Calculated properties

| Formula | Space group | System | Method | Remark | Energy per 10-atom cell above the magnetic state with local moments of up to 0.24 μB totaling 0.63 μB [eV] |
|---|---|---|---|---|---|
| hafnium mononitride (HfN) | Fm$\bar{3}$m, #225 | freestanding 0.43-nm-diameter nanowire oriented along the [111] direction, one 10-atom Hf$_5$N$_5$ unit per period, alternative magnetic configuration with atomic moments totaling 0.67 μB, the largest 0.24 μB | DFT (r2SCAN) | magnetic here, unlike the bulk, perhaps spuriously; not relaxed again in its lowest spin state; a lower magnetic state may have been missed | 0.009 |